Computed values

r2SCAN predicts that Ba4SrO5 (I4/m) has a directionally averaged hole effective mass (harmonic mean) of 0.998 m_e. TASK predicts that MgSnF6 (Fm-3m) (remark: doubtful) has a directionally averaged hole effective mass (harmonic mean) of 2.896 m_e. mBJ predicts that digallium pentatelluride (Ga2Te5) (I4/m, no. 87) (+3% axial strain in the [100] direction) (remark: doubtful) has a directionally averaged hole effective mass (harmonic mean) of 0.531 m_e. PBEsol predicts that perovskite lanthanum lutetium oxide has a directionally averaged hole effective mass (harmonic mean) of 1.100 m_e. PBEsol predicts that Ta4Ir5P5 (I-4) (remark: doubtful: two programs disagree under PBEsol) has a directionally averaged hole effective mass (harmonic mean) of 2.212 m_e. PBEsol gives YbFCl (P4/nmm, no. 129) (P = 6 GPa) a directionally averaged hole effective mass (harmonic mean) of 0.965 m_e and a median optical transition energy of 10.51 eV. r²SCAN+rVV10 predicts that Si3GeO8 (I-42m, no. 121) has a directionally averaged hole effective mass (harmonic mean) of 2.493 m_e. r2SCAN predicts that SnBi2CaO6 (R3, no. 146) (remark: doubtful) has a directionally averaged hole effective mass (harmonic mean) of 8.397 m_e. r2SCAN predicts that GeHf4C4Sn (I-4) has a directionally averaged hole effective mass (harmonic mean) of 1.334 m_e. r²SCAN+D3(BJ) predicts that C2H4S2 (Pna2_1, no. 33) ([010], [100] shear strain component = +2.25%) has a directionally averaged hole effective mass (harmonic mean) of 2.834 m_e and a tangential stress of 0.044 GPa. PBEsol predicts that K2BaGeSSe3 (P1, no. 1) has a directionally averaged hole effective mass (harmonic mean) of 1.349 m_e. PBEsol gives SnCaSrGeSe4 (P1, no. 1) (remark: doubtful: it relaxed to a cell whose proportions differ from the given one's by over 8%) a directionally averaged hole effective mass (harmonic mean) of 0.444 m_e and an E − E(P2/m ordering) of -14.27 meV/atom. LDA gives pyrite-type MgSe2 (remark: doubtful) a directionally averaged hole effective mass (harmonic mean) of 0.614 m_e. PBEsol gives halite (table salt) (under biaxial strain of +1.5% in the (110) plane) a directionally averaged hole effective mass (harmonic mean) of 1.362 m_e, an E(ε) − E(0) of 1.476 meV/atom and a direction-averaged in-plane stress σip (positive for tension) of 0.706 GPa. rVV10 gives C14H8Fe2N6O4S4 (P-1, no. 2) (remark: doubtful) a directionally averaged hole effective mass (harmonic mean) of 3.405 m_e. r2SCAN predicts that YLaO2Te (I4mm, no. 107) has a directionally averaged hole effective mass (harmonic mean) of 0.500 m_e. SCAN predicts that TiZrBa2O6 (P4/mmm, no. 123) (remark: doubtful) has a directionally averaged hole effective mass (harmonic mean) of 1.298 m_e. PBEsol+D3 gives CuPS3 (P4_2/mnm, no. 136) a directionally averaged hole effective mass (harmonic mean) of 1.213 m_e. r2SCAN predicts that CdPb3Te4 (P-43m, no. 215) has a directionally averaged hole effective mass (harmonic mean) of 0.492 m_e. r2SCAN predicts that CClN (I4mm, no. 107) (remark: doubtful) has a directionally averaged hole effective mass (harmonic mean) of 1.831 m_e. r2SCAN gives Al2Ga3P4Sb (Imm2, no. 44) (under biaxial strain of +4.5% in the (001) plane) a directionally averaged hole effective mass (harmonic mean) of 0.249 m_e, an E(ε) − E(0) of 32.97 meV/atom and a direction-averaged in-plane stress σip (positive for tension) of 5.113 GPa. PBEsol gives yttrium niobate (YNbO4) (I4_1/amd, no. 141) a directionally averaged hole effective mass (harmonic mean) of 1.493 m_e, a G_VRH of 42.61 GPa, a Young's modulus E in the Hill approximation of 115.7 GPa, a single-crystal elastic constant C11 of 236.0 GPa and a single-crystal elastic constant C12 of 70.75 GPa. OFR2 gives CdNa2GeSe2Te2 (Fmm2, no. 42) (remark: doubtful: the gap is so narrow that the bands may be inverted) a directionally averaged hole effective mass (harmonic mean) of 0.801 m_e. WC gives ScAgS2 (P3m1, no. 156) a directionally averaged hole effective mass (harmonic mean) of 0.434 m_e. r2SCAN gives Cd3MgTe4 (I-42m, no. 121) (under biaxial strain of -1.5% in the (110) plane) a directionally averaged hole effective mass (harmonic mean) of 0.304 m_e, an E(ε) − E(0) of 3.381 meV/atom and a direction-averaged in-plane stress σip (positive for tension) of -0.956 GPa. rVV10 gives C7H5Cl2NO2 (P-1, no. 2) (lattice parameters set to C7H5Br2NO2 values) (remark: doubtful) a directionally averaged hole effective mass (harmonic mean) of 3.800 m_e. LDA gives CAuClSe (Cmcm, no. 63) (-1.5% biaxial (010) strain at constant perpendicular cell length) a directionally averaged hole effective mass (harmonic mean) of 1.269 m_e. r2SCAN predicts that CsLiOsO4 (I-4) (remark: doubtful) has a directionally averaged hole effective mass (harmonic mean) of 8.309 m_e. optB88-vdW gives TlI-type tin(II) sulfide (+2% biaxial (010) strain at constant perpendicular cell length) a directionally averaged hole effective mass (harmonic mean) of 0.163 m_e, an E(ε) − E(0) of 7.543 meV/atom and a direction-averaged in-plane stress σip (positive for tension) of 2.239 GPa. Measurements on unstrained SnS (orthorhombic, Pnma) find a hole mass of 0.95 m_e (density-of-states). r2SCAN gives B2Al2P3Sb (Cm, no. 8) a directionally averaged hole effective mass (harmonic mean) of 0.263 m_e, a G_VRH of 72.26 GPa, a Young's modulus E in the Hill approximation of 175.9 GPa, a Voigt-Reuss-Hill Poisson ratio ν_VRH of 0.217 and an empirical Vickers hardness estimate of 10.91 GPa. rVV10 gives C14H4S12 (P-1, no. 2) (remark: doubtful) a directionally averaged hole effective mass (harmonic mean) of 1.414 m_e. r2SCAN predicts that tristrontium tungstate (Sr3WO6) (Fm-3m, no. 225) (remark: doubtful) has a directionally averaged hole effective mass (harmonic mean) of 1.775 m_e.